DFT results

Crystal & Space group & System & Method & Remark & Result \\
\hline
the aqueous equilibrium [In(H2O)6]³⁺ + C10H8N2 ⇌ [In(C10H8N2)(H2O)4]³⁺ + 2 H2O & - & ligand, in any protonation state: 2,2′-bipyridine & ωB97M-V/SMD//B3LYP-D4 with 12 explicit outer waters & this method missed its lab check; the method's mean absolute error on like measurements is 1.8 log units & log10 of the association constant at 25 °C 7.8; standard Gibbs free energy of reaction at 25 °C -44.6 kJ/mol \\
α-AlF$_{3}$(01$\bar{1}$2) at its fivefold-coordinated site & - & reaction Al* + 3 F* + 2 Al(CH3)3(g) → Al vacancy + 3 AlF(CH3)2(g) at a top Al atom (originally bonded to 5 F), surface unit cell of 1.92 nm² & ωB97M-V//r2SCAN+rVV10 & r2SCAN+rVV10 missed its lab check on which materials etch & overall reaction energy, normalized per atom removed 4.90 eV \\
amorphous In-Ga-Zn oxide (In:Ga:Zn = 2:1:1) & - & Ga atom (bonded to 4 O at 1.81 to 1.88 Å), defect-free, quenched sample 1 & r²SCAN & such values missed their lab check; a learned potential made the glass & ⁷¹Ga quadrupolar coupling constant C_Q 11.4 MHz; EFG asymmetry parameter η 0.78 \\
a-Al$_{2}$O$_{3}$/a-InGaZnO$_{4}$ interface with a nearby oxygen vacancy & - & distance to interface 1 = 0.2 Å, in a-InGaZnO$_{4}$, nearest neighbors 1 × Al, 1 × Ga, 1 × Zn & HSE06 & one site in one model & M$_{tot}$ (spin) for charge state +1 1 μ_B; shortest Ga-Al internuclear distance across the vacancy with the defect in charge state +1 3.01 Å; maximum Hirshfeld spin moment on a single atom (Ga), charge state +1 0.39 μ_B \\
otherwise H-terminated 4H-SiC(0001) & - & reaction SiH2(g) + CH3* → CH2(SiH3)* (insertion in a surface bond) at a surface Si atom, with an H-terminated Si neighbour, 0.98 nm² supercell & HSE06-D3(BJ)//r2SCAN+rVV10 & not checked against measurements; a structure isn't fully relaxed & ΔE$_{TS}$ with reactants at infinite separation as reference 0.43 eV \\
EtCOOH adsorbed on α-quartz SiO2(0001) with 9.7 geminal silanols per nm² & - & 0.70 intact molecules per nm² & r2SCAN+rVV10 & this method missed its lab check & E$_{ads}$ (negative for stable adsorption) -0.76 eV \\
the reaction Hf(N(CH3)2)(NH2)* → Hf(N(CH3)2)* + NH2* on Hf/N-terminated HfN(100) & - & - & r2SCAN+rVV10//rev-vdW-DF2 & this method puts whole depositions too far uphill; the program warned about an electronic state & reaction energy at infinite separation of the adsorbed species 1.34 eV \\
platinum monosilicide (PtSi) & Pnma & unsupported nanowire of diameter 0.57 nm with its axis along [010], made, longitudinal transport at 300 K, one 6-atom Pt$_{3}$Si$_{3}$ unit per period & PBEsol + non-self-consistent spin-orbit coupling on rescaled r2SCAN geometries & not checked against measurements; run without spin, though it may be magnetic & ballistic-limit conductance (chemical potential shift Δμ = -0.2 eV) 2.97 G₀; ballistic-limit conductance (chemical potential shift Δμ = -0.1 eV) 3.36 G₀; ballistic-limit conductance (chemical potential shift Δμ = +0.1 eV) 2.13 G₀; ballistic-limit conductance (chemical potential shift Δμ = +0.2 eV) 1.82 G₀ \\